Task: estimate the r2SCAN+SOC result for PtPdZnGa [P4mm, #99].
Answer: theoretical electronic band gap 0.00 eV

When YGe (Cmcm) is measured, the band gap is 0 eV (metallic, no gap).
Task: estimate the HSE result for YGe [P63/mmc] (started as wurtzite).
Answer: theoretical electronic band gap 0.00 eV

Q: What does GGA-PBEsol give for Ta₃NbW₂C₃ [P3m1, #156] (P3m1-ordered, unlike-pair fraction 12%)?
A: The theoretical electronic band gap is 0.00 eV.

Task: estimate the HSE result for MgCd₄SeTe₄ [R3m, #160].
Answer: theoretical electronic band gap 1.36 eV

Task: estimate the HISS result for Fe3B [I-42m] (-2.4% biaxial strain in the (100) plane).
Answer: theoretical electronic band gap 0.00 eV

Task: estimate the AM05 result for RhNi₂Cu₂Al₅ [P4mm, #99] (under biaxial strain of +0.5% in the (001) plane).
Answer: theoretical electronic band gap 0.00 eV

Q: What does GGA-PBEsol give for Ni₂RhAl₅ [P2, #3]?
A: The theoretical electronic band gap is 0.00 eV.

Q: What does GGA-PBEsol give for SrAu₂ [P6/mmm, #191]?
A: The theoretical electronic band gap is 0.00 eV.

Q: What does HSE12s give for FeZn₁₂ [Im3̄, #204]?
A: The theoretical electronic band gap is 0.00 eV.

Q: What does HSE give for Mg₄SiGe₃P₂As₆ [P1, #1] (-0.75% [001] uniaxial strain)?
A: The theoretical electronic band gap is 1.95 eV.

Task: estimate the HSE result for Ga7P5Sb2 [R3m] (+1.5% biaxial strain in the (10-10) plane).
Answer: theoretical electronic band gap 0.24 eV

Task: estimate the HSE06+D3 result for Ag4SF2 [I4/mmm].
Answer: theoretical electronic band gap 2.09 eV

Q: What does MS0 give for Cu₂SnSiP₄ [I4̄, #82]?
A: The theoretical electronic band gap is 0.00 eV.

Q: What does r²SCAN give for Mg₂In₂Se₃Te₂ [P3̄m1, #164] (using the Mg₂In₂S₃Te₂ cell parameters)?
A: The theoretical electronic band gap is 1.32 eV.

Q: What does PBEsol+D3 give for Rb₂K₂MgP₂ [R3̄m, #166] (using the Rb₂K₂CdP₂ cell parameters)?
A: The theoretical electronic band gap is 0.47 eV.

Task: estimate the evGW0@r2SCAN result for MnAl₂GeO₆ [R3, #146] (using the MnAl₂SnO₆ cell parameters).
Answer: theoretical electronic band gap 4.41 eV